Calculated properties

We ran DFT-HSE06 on intermetallic RuCd6 (Fm-3m, #225) and found that its energy of formation is 0.0 eV per atom. When Lu6AsS4 (Cmcm) is calculated with PET-OMAD-S (machine-learned potential), the volume is 20 Å³ per atom. When B2 ruthenium aluminide is calculated with LAK (remark: doubtful), the density of states within about 0.4 eV of the Fermi level is 0.693 states/eV per atom. When a (110)-oriented surface of intermetallic IrRhIn2 (Fm-3m, #225) (d_slab = 9.1 Å) is calculated with DFT-PBEsol, the work function is 4.8 eV. When a (100) slab of scandium nickel borocarbide (ScNi2B2C) (slab thickness of about 8 Å, indexed in the ordered cell, Ni atoms nearest the surface replaced with Pd) is calculated with DFT-PBEsol, the work function is 4.6 eV. We ran MGGAC on a silver atom occupying a silicon lattice site (AgSi) in FeB-type titanium monosilicide (Pnma, #62) (1 in every 16 substituted) and found that its density of states within about 0.4 eV of the Fermi level is 0.469 states/eV per atom. When an iodine atom occupying a tellurium lattice site (ITe) in silver bismuth telluride (AgBiTe2) (R-3m, #166) (1 in every 14 substituted) is calculated with SevenNet-0 (machine-learned potential), the substitution energy is -0.3 eV. We ran DFT-r2SCAN on Cd substituting for Ti in TiCoSi (P-62m) (1 in 9) (remark: doubtful: the average over energy may be far from the value at the Fermi level itself, and can even change the other way) and found that its density of states within about 0.4 eV of the Fermi level is 0.645 states/eV per atom. We ran DFT-PBEsol on a (11-20)-oriented surface of calcium silver gold arsenide Ca2AgAuAs2 (P-6m2, #187) (d_slab = 4.4 Å) and found that its electron affinity is 3.5 eV. When a cadmium atom occupying an indium lattice site (CdIn) in intermetallic Ag9ZnIn2 (P4/mmm, #123) (1 in every 4 substituted) is calculated with DFT-HSE06, the density of states within about 0.4 eV of the Fermi level is 0.257 states/eV per atom. We ran DFT-PBEsol on Cu2CdSiS3Se (Cm) and found that its lowest optical phonon at the zone centre (negative if imaginary) is 53.77 cm⁻¹. When the strontium iron iridium silicide Sr4Fe3IrSi4 (P-4m2, #115) is calculated with DFT-HSE06, the density of states within about 0.4 eV of the Fermi level is 0.475 states/eV per atom.